Calculated properties

Calculations on C8H16LiNO [P-1] with r²SCAN+rVV10 yield a NN C–H separation of 1.09 Å, a shortest C–C distance of 1.36 Å, a NN C–O separation of 1.43 Å, a NN C–N separation of 1.46 Å and a NN Li–O separation of 1.95 Å.

With r²SCAN+rVV10 shifted to the HSE06 gap, we obtain for Ba2ZnCl6 [P2_1/c] a 589 nm refractive index along an indicatrix axis inclined at 14° to a of 1.80, a refractive index nb at 589 nm of 1.81 and a 589 nm refractive index for polarization 47° off the c-axis of 1.82.

With DFT (r2SCAN), we obtain for Ti8GaC4 [I4/m] a K0 of 153 GPa.

Calculations on LiInTeS4 [Imma] with DFT (r2SCAN) yield a me* along b of 0.17 m0, an electron effective mass along c of 0.47 m0 and an effective electron mass in the a direction of 0.51 m0.

Calculations on Ag5Bi2O6 [P-31m] with DFT (r2SCAN) yield a magnitude of CQ(O) of 1.69 MHz and a highest O NQR frequency of 0.465 MHz.

With r²SCAN+rVV10, we obtain for (H3O)Sc(H5O2)F5·2H2O [Pc] an electron occupation of the 2p subshell per fluorine atom of 5.6 and a F 2p-band center vs. VBM (occupied states) of -1.89 eV.

Calculations on Rb2AgBr3Cl [Amm2] with r²SCAN+rVV10 shifted to the HSE06 gap yield a refractive index in the long-wavelength limit of 2.17, an electronic part of the relative permittivity (εel) of 4.73, a 589 nm refractive index of 1.73, a birefringence Δn at long wavelengths of 0.771, a birefringence (λ = 589 nm) of 0.231 and a photon energy at which the direct absorption coefficient reaches 1 μm⁻¹ of 1.38 eV.

Calculations on NpTi2O6 [C2/m] with r²SCAN+U yield a valence band edge splitting ΔEv between spin channels of 1.42 eV and a fully spin-polarised energy range at the bottom of the conduction band of 0.47 eV.

With r²SCAN+rVV10, we obtain for C4H4Li2O6 [P2_1/c] an elastic stiffness constant C46 of 12.0 GPa.

Calculations on BiMnNbO5 [P-1] with r²SCAN+U yield a maximum spin moment within an atomic sphere of 4.19 μ_B.

With r²SCAN+U, we obtain for LiMnFeF6 [P321] a G of 30.2 GPa, a Young's modulus of 79.3 GPa, a ν of 0.31, a crystallographic density Dx of 3.72 g/cc, a bulk modulus of elasticity of 69.9 GPa and an A^U of 0.48.

Calculations on NbAu4Zn [P4/mmm] with DFT (r2SCAN) yield a ρλ figure of merit along the worst transport axis of 14.9 ×10⁻¹⁶ Ω m².